Formula, Space group, System, Method, Result, observed
Cs2S, P63/mmc, -, DFT (PBE), formation energy -0.9 eV/atom, Cs2S (Pnma): formation enthalpy -360 kJ/mol (298 K)
ordered Zn0.25Cd0.75S, "P1, #1", -, HSE06 hybrid DFT, computed electronic band gap 2.3 eV, -
SnSi5, Imm2, -, MACE-MPA-0 (machine-learned potential), cell volume per atom 23 Å^3/atom, -
TaWRu2, Pmmm, at 5 GPa, AM05, D(E) averaged from about 0.2 eV below to about 0.2 eV above EF 1.031 states/eV per atom; average band velocity magnitude at EF 4.339 10⁵ m/s, -
Bi2FeAlO6, Fm-3m, -, TPSS, total magnetic moment per atom 0.4 μ_B/atom, -
SrHg, "Pm-3m, #221", at the lattice parameters of CaHg, PBE+D3, C44 39.25 GPa; Voigt-Reuss-Hill Poisson ratio ν_VRH 0.310; longitudinal wave velocity of the polycrystalline aggregate 3.395 km/s; polycrystalline transverse sound velocity 1.781 km/s; elastic Debye temperature θD 199.4 K, -
ordered Sb2Se0.5Te2.5, -, "freestanding sheet, both in-plane lattice constants changed by +2%", PBE0@PBE, computed Eg (direct) 1.775 eV, -
LuTiSeO6, "P312, #149", at a pressure of 4 GPa, DFT (PBE), ΔV/V -2.559 %, -